Computed values

## HfN in Fm-3m, vacancy-mediated migration of vanadium, substituting for Hf, as a complex with a vacant Hf site
RPBE on r2SCAN geometries results
remark: the same calculation in r2SCAN missed its lab check
Ea for diffusion at constant cv: 3.39 eV

## VN in P-6m2, Mn migration by the vacancy mechanism, on N's site, paired with a vacancy of N
PBEsol on r2SCAN geometries results
remark: the same calculation in r2SCAN missed its lab check; a lower path may be missing
Ea for diffusion at constant cv: 2.81 eV

## OsAl in Pm-3m, vacancy-mediated migration of Co, substituting for Os, as a complex with a vacant Os site
optB86b-vdW on r2SCAN geometries results
remark: the same calculation in r2SCAN missed its lab check; an upper bound
Ea for diffusion at constant cv: 2.78 eV

## Ta2C in P-3m1, vacancy-mediated migration of Ge, substituting for Ta, as a complex with a vacant Ta site
PBEsol on r2SCAN geometries results
remark: the same calculation in r2SCAN missed its lab check
Ea for diffusion at constant cv: 2.89 eV

## NbC in Fm-3m, vacancy-mediated migration of vanadium, substituting for Nb, as a complex with a vacant Nb site
RPBE on r2SCAN geometries results
remark: the same calculation in r2SCAN missed its lab check; the ideal crystal is unstable in this method
Ea for diffusion at constant cv: 4.31 eV

## Ta2N in P-31m, vacancy-mediated migration of Zn, substituting for Ta, as a complex with a vacant Ta site
RPBE on r2SCAN geometries results
remark: the same calculation in r2SCAN missed its lab check
Ea for diffusion at constant cv: 3.18 eV